1. NbRh3 (space group Pm-3m, no. 221), (110) plane strained biaxially by +3%, remaining dimensions unchanged: HSE12 lowest optical phonon at the zone centre (negative if imaginary) 101.1 cm⁻¹
2. Mg2Cd2Hg2TeS5 (space group C2, no. 5): HSEsol calculated band gap 1.55 eV
3. Hf2ZrSnSe4S4 (space group C2/m, no. 12): vdW-DF (remark: doubtful: it includes the strain energy of another functional's geometry) energy of mixing from Hf2ZrSnSe8 and Hf2ZrSnS8 in the C2/m structure 12.07 meV/atom
4. MgCd2S3 (space group P3m1, no. 156), (0001) plane strained biaxially by +3.6%, remaining dimensions unchanged: GLLB-SC electron effective mass 0.21 electron masses
5. NiAs-type CrTe: DFT-LDA calculated band gap 0.00 eV; vs lab value: band gap = 0 eV (B8_1 (NiAs type), metallic, no gap)
6. Ba2ReH7 (space group Cm, no. 8): GGA-PBEsol static dielectric constant 12.0
7. Cu7Ga (space group Fm-3m, no. 225): vdW-DF3-opt1 shear modulus (Hill average) 59.84 GPa, Young's modulus (Hill average) 159.7 GPa, elastic constant C11 204.3 GPa, elastic constant C12 139.5 GPa, elastic constant C44 90.13 GPa, Poisson's ratio (Hill average) 0.335
8. MgCu3B (space group Amm2, no. 38): r2SCAN meta-GGA volume 12.4 Å³ per atom
9. Sc2RuIr (space group P4/mmm, no. 123): DFT-LDA (remark: doubtful: it includes the strain energy of another functional's geometry) energy of mixing from ScIr and ScRu in the Pm-3m structure -41.64 meV/atom
10. TiPdAuIn (space group F-43m, no. 216): r2SCAN meta-GGA formation energy -0.49 eV per atom
11. Y3Cu2 (space group Cmmm, no. 65): SOGGA density of states within about 0.2 eV of the Fermi level 1.008 states/eV per atom
12. SrCuGe (space group P-6m2, no. 187): r2SCAN+SOC formation energy -0.46 eV per atom
13. TiAu3 (space group I4/mmm): HISS volume 16.8 Å³ per atom
14. SiC (space group Imm2), +0.8% biaxial strain in the (100) plane: r2SCAN meta-GGA calculated band gap 0.80 eV; vs lab value: unstrained SiC (α, P63mc): band gap = 3.03 eV (0 K, indirect)
15. IrRu (space group Pmma, no. 51): PBEsol+DMFT calculated band gap 0.00 eV
16. KMg4Sb3 (space group P4/mmm, no. 123): PET-MAD-S 1.6+D3(BJ) (machine-learned potential) bulk modulus 24 GPa